With r2SCAN meta-GGA, we obtain for HfRbCsCl4Br2 [I-4m2] (remark: doubtful: the cell and its end members may not have kept one structure) an energy of mixing from Rb2HfCl4Br2 and Cs2HfCl4Br2 in the I4/mmm structure of 2.058 meV/atom.